Simulation summary

In6Zr5Hf (Immm) by GAM -> DOS near E_F (about ±0.4 eV) 0.750 states/eV per atom
NiHf4Si(101) surface (P4/mcc), 8.0-Å-thick slab by DFT-HSE06 -> E_vac − E_F 3.6 eV
Hg4Mg2Se3Te3 (P1), aluminum replacing mercury (Al_Hg) (site 3 of 4), substitution level 1/12 by PET-OMat-S (machine-learned potential) -> substitution energy -0.9 eV
VTaSi(001) surface (Pnma), 3.9-Å-thick slab by SCAN+rVV10 -> calculated energy gap 0.0 eV
Pb2TlLiO6 (R3), indium replacing lead (In_Pb) (site 2 of 2), substitution level 1/8 by DFT-PBEsol -> substitution energy -0.1 eV
calcium titanate-type Al2MgO4, platinum replacing aluminum (Pt_Al), substitution level 1/12 by DFT (LDA) -> calculated energy gap between occupied and unoccupied states 0.338 eV
In4PdSr (Cmcm) by PET-OMat-S (machine-learned potential) -> Voigt–Reuss–Hill shear modulus 21.52 GPa, Young's modulus E in the Hill approximation 56.25 GPa, Poisson's ratio (Hill) 0.307, speed of sound (longitudinal, polycrystalline) 3.300 km s⁻¹, polycrystalline transverse sound velocity 1.741 km s⁻¹, Debye temperature derived from elastic moduli 197.0 K
SnMg4Sb(101) surface (P4/mmm), 3.9-Å-thick slab by DFT-r2SCAN -> E_vac − E_F 2.8 eV
HfO2 (Pca2_1), hydrogen replacing oxygen (H_O) (4-fold site), substitution level 1/16 by r2SCAN+D3(BJ) -> substitution energy 6.4 eV
Pd7Au5 (C2/m), (100) surface, 19.2 Å film by GAM (remark: doubtful: it includes the strain energy of another functional's geometry) -> surface energy σ 0.9 J/m^2
Al6Zn6YGd2 (Fmmm) by MACE-MPA-0 (machine-learned potential) -> V/N 19 Å3/atom
Rh8Ru(100) surface (I4/mmm), 4.0-Å-thick slab by DFT-r2SCAN -> surface energy σ 2.6 J/m^2
In4Ca3Ge2 (P31m), neutral germanium self-interstitial (Ge_i), supercell size: 27 atoms, reference: pure elements by DFT-r2SCAN -> formation energy E_f 1.9 eV
wurtzite InN, manganese replacing indium (Mn_In), substitution level 1/18 by DFT-HSE06 (remark: doubtful: it includes the strain energy of another functional's geometry) -> substitution energy 0.8 eV
pyrite-type CdO2, neutral cadmium monovacancy (V_Cd), 24-atom simulation cell by TPSS (remark: doubtful: the moment doesn't fit the electron count, so bands are partly filled on this k-mesh) -> net spin magnetization integrated over the cell 1.64 μ_B, largest on-site spin moment 0.113 μ_B
Ga2Pd9Ta (P4/mmm), neutral tantalum monovacancy (V_Ta), supercell size: 48 atoms, reference: pure elements by PET-OMAD-S (machine-learned potential) -> formation energy E_f 3.6 eV